| crystal | symmetry | case | method | remark | result |
|---|---|---|---|---|---|
| the aqueous cleavage of the Si-O bond of Si(OSiH3)(OH)2-OSiH3 (a cluster model of SiO2) by F⁻ | - | 4 further explicit waters, etchant at 1 mol/L, associative path | PBE0-D3(BJ)/SMD//B3LYP-D4 | this method missed its lab check | maximum Gibbs energy rise from the reactants or any minimum to a later transition state at 25 °C 60.7 kJ/mol; log10 of the Eyring rate constant per bond (s⁻¹) at 25 °C and 1 M etchant 2.2 |
| unmodified nickel (111) | - | ordered monolayer of the carboxylic acid C12H24O3 (R-COOH → RCOO* + ½ H2, R = 11-hydroxyundecyl), 3.85 molecules per nm², 1 per cell | r²SCAN+rVV10 on rev-vdW-DF2 geometries | not checked against measurements; uncertain by about 0.2 μB | spin moment of the ferromagnetic slab after coating minus that before 0.2 μB per molecule |
| Rh interstitial in a-Nb2O5 | - | charge +3, mean over cells | r²SCAN+rVV10 on r²SCAN geometries | not checked against measurements; a learned potential made the glass | activation barrier for moving 10 Å from the ground-state site 2.62 eV |
| isolated Sb atom adsorbed at the B-type ledge of Hf(0001) (triangular microfacet geometry) | - | - | transition-state theory on RPBE with PBEsol's prefactor | the same calculation in r2SCAN+rVV10 missed its lab check on barriers; the program warned about an electronic state; the prefactor is assumed, and may be tenfold off | Γex per path for step descent at 25 °C 2.6e+09 s⁻¹; Γex per path for step descent at 100 °C 9.5e+09 s⁻¹; Γex per path for step descent at 250 °C 4.2e+10 s⁻¹ |
| a-In–Ga–Zn–O with cation ratio In:Ga:Zn = 1:3:6 | - | Ga atom (bonded to 4 O; to 5 O without the defect; 3.86 Å from the defect) at an O vacancy (charge +2; the missing O was bonded to 2 Ga and 1 Zn; nearest metals Ga at 1.6 Å, Ga at 2.0 Å, Zn at 2.4 Å, Ga at 3.3 Å and Zn at 3.3 Å) | HSE06 on r²SCAN geometries | such values missed their lab check; a learned potential made the glass; includes a lasting rearrangement of the glass | ⁷¹Ga quadrupole coupling C_Q (eQV_zz/h) -19.5 MHz |
| amorphous In3GaZn2O8 capped with amorphous Al2O3 | - | O atom (bonded to 1 H at 0.97 Å and 3 Al at 1.91 to 1.99 Å; bonded to the added H; 4.6 Å into the amorphous Al2O3 from the interface) at interstitial H (charge +1; 3.6 Å into the amorphous Al2O3 from the interface) in a stack | r²SCAN ΔSCF on HSE06 geometries | atoms' shifts narrowly missed their lab check; one small model of the interface; includes a wider rearrangement of the stack | EB − ⟨EB⟩ for O 1s (average taken inside the amorphous Al2O3 without the defect) 2.31 eV |
| perovskite SrTiO3 with 4 Ca for Sr and 4 Zr for Ti in 8 formula units | - | one quasi-random cell, stress-free, space group P1, pseudocubic axes a ≤ b ≤ c, single domain at 0 K and fixed strain | LDA | the same calculation in r2SCAN+rVV10 missed its lab check; the perovskite cell's tilts and polarity may come from its cation order; the cell is polar, so this may be a frozen ferroelectric's response; omits the quantum motion that keeps real SrTiO3 non-polar | mean static relative permittivity 67.5; static relative permittivity along the a axis 104; static κ along the b axis 49.0; static dielectric tensor component εcc 49.5 |
| rutile magnesium fluoride | P42/mnm | Pt_i | DD-RSH-CAM | - | dNN(Pt–F) at q = +4 1.87 Å; dNN(Pt–F) at q = +3 1.92 Å; dNN(Pt–F) at q = +2 1.93 Å; dNN(Pt–F) at q = +1 2.00 Å; dNN(Pt–F) at q = 0 1.96 Å; dNN(Pt–Mg) at q = -2 2.42 Å |
| Nb2N | P-31m | C migration by the interstitial mechanism, at rest C takes a site of N and pushes that atom out, in the slowest direction, along [001] | RPBE + harmonic transition-state theory on rescaled r²SCAN geometries and vibrations | not checked against measurements; the lowest interstitial has a host atom off its site, which may take a high barrier to reach; in the undisturbed crystal it would dissolve less, bind to vacancies more strongly and perhaps move faster; reaching this path from the most stable site may cost more | base-10 logarithm of the diffusivity D (m²/s) at 100 °C -49.9; base-10 logarithm of the diffusivity D (m²/s) at 400 °C -30.3; base-10 logarithm of the diffusivity D (m²/s) at 800 °C -21.2; activation energy for diffusion from the Arrhenius slope at 400 °C 3.25 eV; log10 of the diffusion pre-exponential factor D0 (m²/s) at 400 °C -5.9 |
| rhombohedral perovskite lanthanum aluminum oxide | - | vanadium substituting for Al | G0W0@r²SCAN + r²SCAN relaxation energies | less sure for a partly filled d or f shell; r2SCAN misplaces the host's 4f levels; the host's gap may be too narrow; not converged with the cell's size; not checked against measurements | (+1/+2) double donor level above the valence band 2.10 eV |
| hafnium dioxide (HfO2) | Pca21 | N_O-Sc_Hf complex, charge +3, spin 1/2, on the O site with 3 Hf at a mean 2.10 Å, about C1 symmetry, nucleus: O with 1 N at 1.35 Å, 1 Sc at 2.27 Å and 2 Hf at 2.30 to 2.43 Å, 1.35 Å from the atom with the most spin | r²SCAN on HSE06 geometries | the electron may be partly the host's own; in a test radical the isotropic part was over 25% off the all-electron value | ¹⁷O hyperfine coupling (Axx + Ayy + Azz)/3 -26.3 MHz; A_dip(¹⁷O) (A∥ = A_iso + 2A_dip) -26.6 MHz |
| GaMe3 adsorbed on GaN(0001), with H on three in four of the top Ga atoms | - | coverage 0.95 per nm², intact | ωB97M-V//r²SCAN+rVV10 | not checked against measurements; the slab has an unscreened polarization field; at best metastable, as a reacted form is lower in r2SCAN+rVV10; a bond of the surface opens | adsorption energy (negative if bound) -1.17 eV |
| zinc-blende gallium(III) arsenide | - | Mg_Ga-H_i complex, charge -1, spin 1/2, about Cs symmetry, nucleus: As with 3 Ga at 2.41 to 2.42 Å, 1 H at 2.55 Å and 1 Mg at 2.55 Å, 2.55 Å from the atom with the most spin | DD-PBE0 on HSE06 geometries | this charge is never the stable one; not fully relaxed | ⁷⁵As NQCC -95.3 MHz; net unpaired spin inside the atomic Voronoi polyhedron 0.016 electrons |
| fluorinated rutile SnO2(110), with 9.3 F per nm² | - | ligand transfer F* + Si(CH3)4 → CH3* + SiF(CH3)3, which hands CH3 to a top Sn atom (originally bonded to 5 O and 1 F), 1.29 nm² cell | RPBE//r²SCAN+rVV10 | r2SCAN+rVV10 missed its lab check on barriers; a higher saddle may lie on the way; a lower path may exist; sensitive to the slab's thickness; the product has a lower form | overall activation barrier including product desorption (maximum energy increase from any state to a subsequent one) 1.93 eV |
| clean NiAl(110) surface | - | ordered monolayer of the phosphonic acid C11H23O3P (R-PO(OH)2 → RPO3H* + ½ H2, R = undec-10-enyl), 4.33 molecules per nm², 1 per cell | rev-vdW-DF2 | not checked against measurements | ΔE_rxn per molecule (vs uncoated surface + gas, negative if favourable) -3.15 eV; area-normalized reaction energy with respect to the uncoated substrate and the vapor (negative values favorable) -13.6 eV/nm²; bare-substrate work function 4.95 eV |
| wurtzite aluminum nitride | P63mc | Li_Al-S_N complex, charge -1 | r2SCAN | such values missed their lab check, which had only other elements | aluminum 2p initial-state chemical shift in binding energy, referenced to the perfect lattice and averaged over the 2 atoms in the lower-valued of 2 distinct sets lying 2.8 Å from the centre of the defect -0.21 eV; initial-state ΔEB(Al 2p) w.r.t. perfect crystal (one atom at r = 2.8 Å from defect center, higher-valued of 2 site types at this r) -0.14 eV; initial-state Al 2p BE shift vs. pristine bulk (one atom, 2.9 Å from defect center) -0.54 eV; initial-state chemical shift of the Al 2p binding energy with respect to the defect-free host, averaged over 2 atoms located 3.1 Å from the center of the defect -0.76 eV; initial-state chemical shift of the Al 2p binding energy with respect to the defect-free host, averaged over 2 atoms located 3.5 Å from the center of the defect -0.78 eV; initial-state chemical shift of the Al 2p binding energy with respect to the defect-free host, averaged over 2 atoms located 3.7 Å from the center of the defect -0.86 eV |